r2SCAN on HSE06 geometries run on α-quartz silicon dioxide, oxygen–oxygen complex (O_i–O_i), charge 0, spin 1, about C1 symmetry, nucleus: O with 1 O at 1.20 Å, part of the defect and with the most spin finished: quadrupole coupling eQVzz/h of ¹⁷O = -8.72 MHz, net spin on the atom (in its Voronoi cell) = 0.988 electrons
r2SCAN on HSE06 geometries run on m-hafnia, iron substituting for hafnium (Fe_Hf), charge -1, spin 5/2, about C1 symmetry, nucleus: O with 1 Fe at 1.96 Å and 2 Hf at 2.02 to 2.11 Å, 1.96 Å from the atom with the most spin finished: quadrupole coupling eQVzz/h of ¹⁷O = -1.42 MHz, net spin on the atom (in its Voronoi cell) = 0.160 electrons